DFT results

compound; system; method; remark; outward kinetic energy left to the N once it has escaped (estimated after a recoil of 4.789 eV) [eV]; outward kinetic energy left to the N once it has escaped (estimated after a recoil of 6.645 eV) [eV]
clean Cu(110) surface after addition of 1.4 N/nm²; recoil ejection of N from the surface, 0.72 nm² slab at 0 K, outermost N launched along the outward normal, 5 bonds to substrate Cu; r²SCAN molecular dynamics; not checked against measurements; 0.12; 2.04